Simulation summary

DD-PBE0 on HSE06 geometries run on hexagonal boron nitride, silicon on the boron site adjacent to beryllium on the boron site (Si_B–Be_B), at the measured lattice, charge +1, spin 1/2, about C1 symmetry, nucleus: B with 3 N at 1.42 to 1.46 Å, 1.46 Å from the atom with the most spin finished: a_iso(¹¹B) = -19.7 MHz, ¹¹B anisotropic hyperfine constant b (A∥ = a + 2b) = 3.15 MHz, boron-11 quadrupole coupling constant (QCC) = 3.72 MHz, local spin population from Voronoi analysis = -0.014 electrons